Calculated properties

Crystal & Space group & System & Functional & Remark & Result \\
\hline
amorphous Al2O3 with 7.2 F per nm² & - & C atom (bonded to 2 O) of intact adsorbed CO2, coverage 0.90 per nm² & r²SCAN+rVV10 & one small patch, and a learned potential made the glass; the surface is metastable, as it has a lower form & shortest bond length C-O 1.14 Å; longest bond length C-O 1.18 Å; height above the adsorbate-free surface's top heavy atom 1.0 Å \\
the aqueous cleavage of the Si-O bond of Si(OSiH3)(OH)2-OSiH3 (a cluster model of SiO2) by HF2⁻ & - & no further explicit waters, etchant at 1 mol/L, associative path & r²SCAN-D4/SMD//B3LYP-D4 & this method missed its lab check; with so few waters the barrier may be far off & Gibbs energy barrier at 25 °C (largest rise from the reactants or any minimum reached first) 38.4 kJ/mol; log10 of the Eyring rate per bond in s⁻¹ (25 °C, 1 mol/L of etchant) 6.1 \\
amorphous In-Ga-Zn-O (In:Ga:Zn = 1:1:4) & - & O atom (bonded to 4 Zn; 3.18 Å from the defect) at interstitial H (charge -1; as a hydroxyl; nearest metals Zn at 2.3 Å, Zn at 2.7 Å, Zn at 2.7 Å, Ga at 2.8 Å and In at 2.8 Å) & LAK on r²SCAN geometries & such values missed their lab check; a learned potential made the glass; metals trap two of the electrons, and in HSE06 such forms are almost never as stable as charge +1; includes a lasting rearrangement of the glass & quadrupole coupling C_Q of ¹⁷O -2.36 MHz \\
zinc-blende ZnS & - & Pb at the Zn position (Pb_Zn), global-minimum configuration found for each charge state & r²SCAN & not checked against measurements & transition level above valence band (+1/0) 0.68 eV; pressure coefficient of the transition level's height above the valence band (+1/0) 8 meV/GPa; pressure coefficient of the transition level's depth below the conduction band (+1/0) 51 meV/GPa \\
rock salt AlN with Be on 12.5% of the cation sites and Ge on 12.5% of the cation sites & - & stress-free, one quasi-random Al36Be6Ge6N48 cell & r²SCAN+rVV10 & not checked against measurements & lattice constant a 4.037 Å \\
(0001) surface of β-Si3N4 bearing 6.0 NH2 and 6.0 NH per square nanometer & - & band of the rock of CH3 bonded to C (the 2nd highest in wavenumber of 4 such; 4 modes per cell) at the reacting site after the step N-H* + Mo(NtBu)2(NMe2)2 → N-Mo(NtBu)2(NMe2)* + HNMe2, in-plane cell area of 1.5 nm² & rev-vdW-DF2 & not checked against measurements; the product may have lower forms & infrared intensity (per cell, field normal to the surface) 0.8 km/mol \\
hydroxylated rutile SnO2(110), with 4.7 terminal OH and 4.7 bridging OH per nm² & - & reaction O-In(acac)2* + H2O → O-In(OH)(acac)* + Hacac (co-reactant's ligand exchange; following O-H* + In(acac)3 → O-In(acac)2* + Hacac; the grafted In is bonded to one O and one OH of the surface), 1.29 nm² cell & HSE06-D3(BJ)//r²SCAN+rVV10 & not checked against measurements; other bonds change too; sensitive to the slab's thickness & reaction energy (from the separated reactants to the separated products) 0.55 eV; reaction energy (from the separated reactants to the adsorbed products, before desorption) -0.62 eV; desorption energy of the gaseous product 1.17 eV \\
clean Co(0001) & - & surface Co atom (bonded to 9 Co, and to Cl and Ti of the adsorbate; 0.1 Å above the adsorbate-free surface's top heavy atom; one of 2 alike) beside the adsorbed product of the step TiCl3* → TiCl2* + Cl* (earlier: TiCl4 dissociates at its bond to Cl), surface concentration Γ = 1.19 nm⁻² & PBEsol ΔSCF on r²SCAN+rVV10 geometries & its lab check passed, but had no case like this; the product may have lower forms; about the mean of a spin-split line & core-level Co 2p3/2 binding-energy shift (relative to the substrate's own line) -0.14 eV \\
(N, F) co-doped SrZrO3 perovskite (1 N and 1 F on O sites per 8 f.u.) & - & lowest-energy configuration found, zero stress, space group P1 & r²SCAN+rVV10 & not checked against measurements & share of N in the valence band edge 0.48; share of O in the valence band edge 0.38; share of Zr in the valence band edge 0.07; share of Sr in the valence band edge 0.06; share of Zr in the conduction band edge 0.85; share of Sr in the conduction band edge 0.08 \\
HfB2 & P6/mmm & interstitial Ta & r²SCAN & not checked against measurements; may not be converged with the cell's size; it pushes an atom of B off its site & solution energy (against bulk Ta) 14.63 eV \\
gaseous MoCl5(OSiMe3)⁺ & - & doublet, cation of: pentachloro(trimethylsiloxo)molybdenum & ωB97X-D3(BJ) & the ion is at best metastable & zero-point energy 3.360 eV \\
HfC & Fm-3m & Ge interstitial (Ge_i) & r²SCAN & not checked against measurements; it pushes an atom of C off its site & solution energy (against bulk Ge) 6.89 eV \\
otherwise H-covered Si(001)-2×1, with its top layer of Ge & - & band of the scissor of SiH2 bonded to two Ge (one mode per cell) at the reacting site before the step SiH2* → Si* + H2(g) (bridging the two atoms of one dimer (Ge and Ge)), 2.4 nm² cell & r²SCAN+rVV10 & - & harmonic wavenumber 889 cm-1; harmonic wavenumber with D in place of H 647 cm-1 \\
non-crystalline In-Zn oxide of metal composition In:Zn = 5:1 & - & In atom (bonded to 5 O; 3.79 Å from the defect) at interstitial H (charge -1; as H on metal; nearest metals In at 1.9 Å, In at 2.0 Å, In at 2.9 Å, In at 3.1 Å and In at 3.3 Å) & r²SCAN & such values missed their lab check, which had only other elements; a learned potential made the glass; usually not the lowest form at this charge; includes a lasting rearrangement of the glass & quadrupole coupling C_Q of ¹¹⁵In 223 MHz; field-gradient asymmetry η 0.46 \\
Mo & Im-3m & ordered alloy formed by replacing 1 out of every 16 Mo atoms with Os, Mo15Os cell in Pm-3m, no net charge, uniaxial-stress tension in [100], other stress components zero & r²SCAN & not checked against measurements; earlier instabilities weren't tested & ideal tensile strength (first peak of the true stress) 28.5 GPa; engineering tensile strain at the peak stress 12.5 %; change in the ideal tensile strength from the pure host's -9.7 % \\
AlN (wurtzite), Y content 33.3% of cation sites & - & (0001) epitaxial film, biaxial strain of +3%, alloy modelled by one Al32Y16N48 SQS, spatially uniform P reversal passing through hexagonal BN-like layers & r²SCAN+rVV10 & not checked against measurements & switching barrier 192.4 meV per formula unit; energy of the reversed state relative to the start, with the dopants left in place 0.7 meV per formula unit \\
β-Ga2O3 & C2/m & Ga vacancy complexed with Hf at the Ga position (V_Ga–Hf_Ga), on Ga bonded to 4 O at 1.84 Å on average and Ga bonded to 4 O at 1.84 Å on average, magnetization 1 μB per cell at charge -1 and 0 μB per cell at charge -2, not the lowest-energy form at charge -2 & r²SCAN & it has rearranged away from the named sites; one charge is never the lowest (negative U); such energies were too low in their lab check & vertical emission energy if radiative (electron capture at charge -1) 0.49 eV; vertical photoionization energy (electron release from charge -2) 2.39 eV \\
Bi atom inserted into amorphous La2O3 & - & charge state q = +1, arithmetic mean over cells & PBEsol on r²SCAN geometries & not checked against measurements; a learned potential made the glass; a lower path may be missing; a saddle is unconfirmed; the glass settles at the lowest site, which raises the barrier & barrier to migrate 10 Å from its lowest site 5.89 eV \\
bare InP (110) surface & - & reaction Ga(CH3)3(g) → Ga(CH3)2* + CH3* (dissociative adsorption; Ga(CH3)2 goes to the P atom and CH3 to the In atom) at two top atoms that face each other across a trough (bare In and bare P), in-plane supercell area of 1.47 nm² & r²SCAN+rVV10 & - & zero-point correction to the activation barrier (from the adsorbed state) -0.02 eV; zero-point correction to the transition-state energy (relative to the separated reactants) 0.00 eV; zero-point correction to the adsorption energy before reaction 0.02 eV; zero-point correction to the reaction energy (from the separated reactants to the product) 0.02 eV \\
ligand-exchange equilibrium [Hf(OH)4(H2O)2] + C6H6O ⇌ [Hf(C6H5O)(OH)3(H2O)2] + H2O in water & - & ligand, in any protonation state: phenolate & PBE0-D3(BJ)/SMD//B3LYP-D4 with no outer waters & not checked against measurements, and ωB97M-V/SMD's mean absolute error on binding constants is 9.3 log units & log10 of the equilibrium constant at 25 °C 1.5 \\
gaseous SnF2(NH2) & - & name: amidodifluorotin & binary-encounter-Bethe (BEB) theory on G0W0 levels//ωB97X-D3(BJ) & not checked against measurements & electron energy at the peak of the ionization cross section 88 eV \\
amorphous In-Ga-Zn-O (In:Ga:Zn = 1:4:1) & - & O atom (neighbours Ga at 1.80 Å (which has 4 O), Ga at 2.04 Å (5 O), In at 2.14 Å (6 O)), non-defective cell, melt-quench realization 1, spectrum broadened by 1 eV, photon energies calibrated using the experimental ZnO peak & LAK with a full core hole on r²SCAN geometries & such values missed their lab check; a learned potential made the glass & peak energy of the O K-edge absorption (5th of 5 peaks) 545.1 eV \\
m-HfO2 & - & Sn at the Hf position complexed with Mg at the Hf position (Sn_Hf–Mg_Hf), charge -1, spin 1/2, about C1 symmetry, nucleus: Mg with 6 O at 2.01 to 2.25 Å, part of the defect, 2.17 Å from the atom with the most spin & HSE06 & this charge is never the stable one; the isotropic part lacks core polarization & principal ²⁵Mg hyperfine value (smallest in size) 1.49 MHz; principal ²⁵Mg hyperfine value (middle in size) 2.24 MHz; principal ²⁵Mg hyperfine value (largest in size) 2.26 MHz \\
product complex (PC) for the ligand exchange MoOF4(g) + Al(C2H5)3(g) → MoO(C2H5)F3(g) + Al(C2H5)2F(g) & - & spin-zero state & ωB97X-D3(BJ) & - & Mo-F distance (bond that the reaction breaks) 2.21 Å; Mo-F Mayer bond order (bond that the reaction breaks) 0.32; Al-C distance (bond that the reaction breaks) 3.39 Å; Al-C Mayer bond order (bond that the reaction breaks) 0.00; Mo-C distance (bond that the reaction forms) 2.10 Å; Mo-C Mayer bond order (bond that the reaction forms) 1.14 \\